Computed values

compound & symmetry & case & theory & remark & result \\
\hline
Ti$_{2}$W$_{2}$C$_{3}$ & R-3m, #166 & - & r2SCAN meta-GGA & - & density 10.71 g/cm³; energy above competing phases 15 meV/atom; cohesive energy 7.50 eV/atom; states at Fermi level 0.37 per eV per atom \\
Zn5CoMo12Si3O48 & I-4 & - & r2SCAN+U & - & volume 50.9 Å³ per atom \\
Y2CoVN4 & P21/c & no spin & r2SCAN meta-GGA & - & formation energy -1.25 eV per atom \\
MnGaPo2 & P21/m & - & r2SCAN meta-GGA & - & magnetisation μ0M in r2SCAN 0.00 T \\
Au$_{2}$SbSe$_{3}$ & C2/m, #12 & non-spin-polarized & r2SCAN+rVV10 & - & volume 26.1 Å³ per atom \\
Er$_{2}$CrFe$_{2}$Ge$_{5}$ & Ibam, #72 & - & r2SCAN meta-GGA & - & shear modulus 60 GPa; Young's modulus 150 GPa \\
Mn$_{3}$GeC & Pm-3m, #221 & - & r2SCAN meta-GGA & - & shear modulus 62 GPa; Young's modulus 154 GPa \\
TiMo$_{2}$In & P4/nmm, #129 & - & r2SCAN meta-GGA & - & formation energy -0.07 eV per atom \\
SrCa$_{2}$LaNiFeNb$_{2}$O$_{12}$ & Cc, #9 & - & r2SCAN meta-GGA & - & shear modulus 75 GPa; Young's modulus 192 GPa \\
Hg4SiO4 & I-4 & - & the learned potential PET-MAD, at its own relaxed structure and not DFT's & - & volume in a learned potential, at its own relaxed structure 19.22 Å³ per atom; formation energy in a learned potential, at its own relaxed structures -1.165 eV per atom; energy above rivals in a learned potential, at its own relaxed structures 53 meV per atom \\
W3RhP2 & P-62m & - & r2SCAN+rVV10 & - & magnetic moment 0.00 μB per atom \\
KMn$_{4}$As$_{3}$ & P4/mmm, #123 & - & r2SCAN meta-GGA & - & formation energy -0.57 eV per atom \\
Ir$_{3}$TaO$_{8}$ & Immm, #71 & - & r2SCAN meta-GGA & - & formation energy -1.49 eV per atom \\
V2Cr2Si & R-3m & - & r2SCAN meta-GGA & - & formation energy -0.30 eV per atom \\
GaHf$_{2}$O$_{4}$ & P1, #1 & - & r2SCAN meta-GGA & - & volume 12.6 Å³ per atom \\
ZnCo$_{3}$Sb$_{4}$O$_{14}$ & P6$_{3}$, #173 & - & r2SCAN+U & the magnetic order is undecided & magnetic moment 0.00 μB per atom \\